compound & symmetry & theory & result \\
\hline
MgHg3Se4 & P-43m & r2SCAN+rVV10 & average phonon wavenumber 123 cm^-1; Debye temperature θ$_D$ from the average phonon frequency 237 K; largest phonon DOS gap 93 cm^-1; ZPE 23.0 meV per atom; c$_V$(298 K) 0.203 J/g·K \\
YAlTiO5 & Pbam & r²SCAN & average vibrational frequency of the yttrium atoms 182 cm^-1; average vibrational frequency of the aluminum atoms 424 cm^-1; average vibrational frequency of the titanium atoms 366 cm^-1; average vibrational frequency of the oxygen atoms 467 cm^-1 \\
ZnBa$_2$TeO$_6$ & #225 & r²SCAN & average vibrational frequency of the barium atoms 116 cm^-1; average vibrational frequency of the zinc atoms 149 cm^-1; average vibrational frequency of the tellurium atoms 258 cm^-1; average vibrational frequency of the oxygen atoms 390 cm^-1 \\
YAuAl & Pnma & r²SCAN & average vibrational frequency of the yttrium atoms 129 cm^-1; average vibrational frequency of the gold atoms 86 cm^-1; average vibrational frequency of the aluminum atoms 248 cm^-1 \\
FeCoLaSrO$_6$ & #8 & r2SCAN+U & average phonon wavenumber 307 cm^-1; Debye temperature θ$_D$ from the average phonon frequency 589 K; largest phonon DOS gap 0 cm^-1; ZPE 57.1 meV per atom; c$_V$(298 K) 0.466 J/g·K \\
Na$_2$ZnSiO$_4$ (sodium zinc orthosilicate) & #33 & r²SCAN & average vibrational frequency of the sodium atoms 202 cm^-1; average vibrational frequency of the zinc atoms 191 cm^-1; average vibrational frequency of the silicon atoms 582 cm^-1; average vibrational frequency of the oxygen atoms 472 cm^-1 \\
La$_4$SbTe$_2$Se & #10 & r2SCAN+rVV10 & average vibrational frequency of the lanthanum atoms 98 cm^-1; average vibrational frequency of the antimony atoms 122 cm^-1; average vibrational frequency of the tellurium atoms 105 cm^-1; average vibrational frequency of the selenium atoms 135 cm^-1 \\
MgGa2GeN4 & I-42m & r²SCAN & average vibrational frequency of the magnesium atoms 353 cm^-1; average vibrational frequency of the gallium atoms 237 cm^-1; average vibrational frequency of the germanium atoms 283 cm^-1; average vibrational frequency of the nitrogen atoms 591 cm^-1 \\
Nd$_2$NiO$_4$ & P4$_2$/ncm & r2SCAN+U & average vibrational frequency of the neodymium atoms 137 cm^-1; average vibrational frequency of the nickel atoms 254 cm^-1; average vibrational frequency of the oxygen atoms 378 cm^-1 \\
SbO$_2$F & #15 & r²SCAN & average vibrational frequency of the antimony atoms 238 cm^-1; average vibrational frequency of the oxygen atoms 467 cm^-1; average vibrational frequency of the fluorine atoms 299 cm^-1 \\
Sr2CrPaS6 & P21/c & r²SCAN & average vibrational frequency of the strontium atoms 102 cm^-1; average vibrational frequency of the chromium atoms 214 cm^-1; average vibrational frequency of the protactinium atoms 122 cm^-1; average vibrational frequency of the sulfur atoms 220 cm^-1 \\
Bi$_2$FeO$_6$Ti & P1 & r2SCAN+U & average vibrational frequency of the bismuth atoms 95 cm^-1; average vibrational frequency of the iron atoms 199 cm^-1; average vibrational frequency of the titanium atoms 312 cm^-1; average vibrational frequency of the oxygen atoms 377 cm^-1 \\
BeMgSe$_2$ & #122 & r²SCAN & average vibrational frequency of the magnesium atoms 255 cm^-1; average vibrational frequency of the beryllium atoms 439 cm^-1; average vibrational frequency of the selenium atoms 151 cm^-1 \\
Ga$_4$HgAs$_4$S & #160 & r²SCAN & average vibrational frequency of the mercury atoms 61 cm^-1; average vibrational frequency of the gallium atoms 177 cm^-1; average vibrational frequency of the arsenic atoms 185 cm^-1; average vibrational frequency of the sulfur atoms 244 cm^-1 \\
cementite-type Pd$_3$Si & - & r²SCAN & average vibrational frequency of the palladium atoms 136 cm^-1; average vibrational frequency of the silicon atoms 311 cm^-1 \\
Cr$_2$Mn$_3$Si$_3$O$_{12}$ & #230 & r2SCAN+U & average vibrational frequency of the manganese atoms 163 cm^-1; average vibrational frequency of the chromium atoms 336 cm^-1; average vibrational frequency of the silicon atoms 576 cm^-1; average vibrational frequency of the oxygen atoms 497 cm^-1 \\